Calculated properties

Sr2CaTaO6 (P21/c)
functional: r2SCAN meta-GGA
average atomic basin volume of strontium from Bader analysis: 16.8 Å³
average atomic basin volume of calcium from Bader analysis: 11.2 Å³
average atomic basin volume of tantalum from Bader analysis: 8.9 Å³
average atomic basin volume of oxygen from Bader analysis: 15.0 Å³

Tl3CaMn2Cl9 (P-3m1)
functional: r2SCAN+U+rVV10
average atomic basin volume of thallium from Bader analysis: 32.7 Å³
average atomic basin volume of calcium from Bader analysis: 12.2 Å³
average atomic basin volume of manganese from Bader analysis: 10.7 Å³
average atomic basin volume of chlorine from Bader analysis: 29.4 Å³

Ir2VIn (P4/mmm)
functional: r2SCAN meta-GGA
average atomic basin volume of iridium from Bader analysis: 19.0 Å³
average atomic basin volume of vanadium from Bader analysis: 8.7 Å³
average atomic basin volume of indium from Bader analysis: 14.4 Å³

TiRh2Pd (P4/mmm)
functional: r2SCAN meta-GGA
average atomic basin volume of titanium from Bader analysis: 9.1 Å³
average atomic basin volume of rhodium from Bader analysis: 16.0 Å³
average atomic basin volume of palladium from Bader analysis: 15.6 Å³

Pt8Ga2Si (C2/m)
functional: r2SCAN meta-GGA
average atomic basin volume of platinum from Bader analysis: 17.8 Å³
average atomic basin volume of gallium from Bader analysis: 10.0 Å³
average atomic basin volume of silicon from Bader analysis: 6.7 Å³

Rb2Zn3Se4 (Ibam)
functional: r2SCAN+rVV10
average atomic basin volume of rubidium from Bader analysis: 27.5 Å³
average atomic basin volume of zinc from Bader analysis: 14.4 Å³
average atomic basin volume of selenium from Bader analysis: 34.7 Å³

Pd9Al2Sb (P4/mmm)
functional: r2SCAN meta-GGA
average atomic basin volume of palladium from Bader analysis: 16.6 Å³
average atomic basin volume of aluminum from Bader analysis: 7.5 Å³
average atomic basin volume of antimony from Bader analysis: 16.7 Å³

RaMg3Pb2 (C2/m)
functional: r2SCAN meta-GGA
average atomic basin volume of radium from Bader analysis: 36.4 Å³
average atomic basin volume of magnesium from Bader analysis: 10.9 Å³
average atomic basin volume of lead from Bader analysis: 58.8 Å³

CsScP2S7 (C2)
functional: r2SCAN+rVV10
average atomic basin volume of cesium from Bader analysis: 37.4 Å³
average atomic basin volume of scandium from Bader analysis: 10.2 Å³
average atomic basin volume of phosphorus from Bader analysis: 10.1 Å³
average atomic basin volume of sulfur from Bader analysis: 30.5 Å³

Ca3Zn2Bi4 (C2/m)
functional: r2SCAN+rVV10
average atomic basin volume of calcium from Bader analysis: 15.1 Å³
average atomic basin volume of zinc from Bader analysis: 19.6 Å³
average atomic basin volume of bismuth from Bader analysis: 41.7 Å³

Sc8P3Se4 (C2/m)
functional: r2SCAN meta-GGA
average atomic basin volume of scandium from Bader analysis: 13.1 Å³
average atomic basin volume of phosphorus from Bader analysis: 29.0 Å³
average atomic basin volume of selenium from Bader analysis: 28.4 Å³

Sr2Pd4Ge3As (P-4m2)
functional: r2SCAN meta-GGA
average atomic basin volume of strontium from Bader analysis: 18.2 Å³
average atomic basin volume of palladium from Bader analysis: 21.2 Å³
average atomic basin volume of germanium from Bader analysis: 19.0 Å³
average atomic basin volume of arsenic from Bader analysis: 20.8 Å³

Ta3V3Pt2 (Pmm2)
functional: r2SCAN meta-GGA
average atomic basin volume of tantalum from Bader analysis: 15.1 Å³
average atomic basin volume of vanadium from Bader analysis: 11.5 Å³
average atomic basin volume of platinum from Bader analysis: 23.1 Å³

Cs3Tl3PbBr8 (R-3m)
functional: r2SCAN+rVV10
average atomic basin volume of cesium from Bader analysis: 39.5 Å³
average atomic basin volume of thallium from Bader analysis: 33.9 Å³
average atomic basin volume of lead from Bader analysis: 25.6 Å³
average atomic basin volume of bromine from Bader analysis: 42.4 Å³

Cr2CAs (P63/mmc)
functional: r2SCAN meta-GGA
average atomic basin volume of chromium from Bader analysis: 9.0 Å³
average atomic basin volume of carbon from Bader analysis: 10.9 Å³
average atomic basin volume of arsenic from Bader analysis: 18.9 Å³

C9H8S3 (P212121)
functional: r2SCAN+rVV10
average atomic basin volume of carbon from Bader analysis: 10.3 Å³
average atomic basin volume of hydrogen from Bader analysis: 6.3 Å³
average atomic basin volume of sulfur from Bader analysis: 26.7 Å³

SrCa3Se4 (P4/mmm)
functional: r2SCAN+rVV10
average atomic basin volume of strontium from Bader analysis: 18.2 Å³
average atomic basin volume of calcium from Bader analysis: 14.1 Å³
average atomic basin volume of selenium from Bader analysis: 38.8 Å³

Pt6CuZn5 (Immm)
functional: r2SCAN meta-GGA
average atomic basin volume of platinum from Bader analysis: 18.0 Å³
average atomic basin volume of copper from Bader analysis: 10.4 Å³
average atomic basin volume of zinc from Bader analysis: 10.0 Å³

ScRhGe (Pnma)
functional: r2SCAN meta-GGA
average atomic basin volume of scandium from Bader analysis: 11.0 Å³
average atomic basin volume of rhodium from Bader analysis: 20.8 Å³
average atomic basin volume of germanium from Bader analysis: 18.2 Å³

Ce2Ru2Al (Cmce)
functional: r2SCAN meta-GGA
average atomic basin volume of cerium from Bader analysis: 20.8 Å³
average atomic basin volume of ruthenium from Bader analysis: 24.5 Å³
average atomic basin volume of aluminum from Bader analysis: 11.9 Å³

ZnGa4 (Fmmm)
functional: r2SCAN meta-GGA
average atomic basin volume of zinc from Bader analysis: 16.1 Å³
average atomic basin volume of gallium from Bader analysis: 17.9 Å³

LiBaClF2 (Cmcm)
functional: r2SCAN meta-GGA
average atomic basin volume of lithium from Bader analysis: 3.6 Å³
average atomic basin volume of barium from Bader analysis: 23.3 Å³
average atomic basin volume of chlorine from Bader analysis: 32.4 Å³
average atomic basin volume of fluorine from Bader analysis: 15.3 Å³

Lu6Ni2Sn (Immm)
functional: r2SCAN meta-GGA
average atomic basin volume of lutetium from Bader analysis: 20.2 Å³
average atomic basin volume of nickel from Bader analysis: 24.5 Å³
average atomic basin volume of tin from Bader analysis: 39.5 Å³

CaPuBr6 (R-3)
functional: r2SCAN+U
average atomic basin volume of calcium from Bader analysis: 14.2 Å³
average atomic basin volume of plutonium from Bader analysis: 19.3 Å³
average atomic basin volume of bromine from Bader analysis: 39.8 Å³

Rb2GdF6 (P-62m)
functional: r2SCAN meta-GGA
average atomic basin volume of rubidium from Bader analysis: 24.0 Å³
average atomic basin volume of gadolinium from Bader analysis: 13.5 Å³
average atomic basin volume of fluorine from Bader analysis: 14.9 Å³

RbTaOBr2Cl2 (C2)
functional: r2SCAN+rVV10
average atomic basin volume of rubidium from Bader analysis: 26.0 Å³
average atomic basin volume of tantalum from Bader analysis: 10.7 Å³
average atomic basin volume of oxygen from Bader analysis: 14.8 Å³
average atomic basin volume of bromine from Bader analysis: 34.9 Å³
average atomic basin volume of chlorine from Bader analysis: 32.4 Å³

Sc4Rh7Sb6 (Im-3m)
functional: r2SCAN meta-GGA
average atomic basin volume of scandium from Bader analysis: 11.3 Å³
average atomic basin volume of rhodium from Bader analysis: 19.3 Å³
average atomic basin volume of antimony from Bader analysis: 22.0 Å³

Na2YTiS4 (P2/m)
functional: r2SCAN meta-GGA
average atomic basin volume of sodium from Bader analysis: 9.1 Å³
average atomic basin volume of yttrium from Bader analysis: 13.9 Å³
average atomic basin volume of titanium from Bader analysis: 10.5 Å³
average atomic basin volume of sulfur from Bader analysis: 30.8 Å³

TlAc2PuO8 (P2/m)
functional: r2SCAN meta-GGA
average atomic basin volume of thallium from Bader analysis: 20.1 Å³
average atomic basin volume of actinium from Bader analysis: 21.5 Å³
average atomic basin volume of plutonium from Bader analysis: 13.1 Å³
average atomic basin volume of oxygen from Bader analysis: 14.6 Å³

CsLiO (Cmce)
functional: r2SCAN+rVV10
average atomic basin volume of cesium from Bader analysis: 34.3 Å³
average atomic basin volume of lithium from Bader analysis: 3.2 Å³
average atomic basin volume of oxygen from Bader analysis: 20.5 Å³

MgIr2Ga (P4/mmm)
functional: r2SCAN meta-GGA
average atomic basin volume of magnesium from Bader analysis: 4.5 Å³
average atomic basin volume of iridium from Bader analysis: 20.6 Å³
average atomic basin volume of gallium from Bader analysis: 10.4 Å³

ScGa6 (P4/nbm)
functional: r2SCAN meta-GGA
average atomic basin volume of scandium from Bader analysis: 13.1 Å³
average atomic basin volume of gallium from Bader analysis: 18.8 Å³